We ran DD-RSH-CAM on a gold interstitial defect in monoclinic Ga2O3 (remark: this charge state isn't settled) and found that its distance from the Au atom to its nearest neighbour, O (charge -1) is 2.18 Å.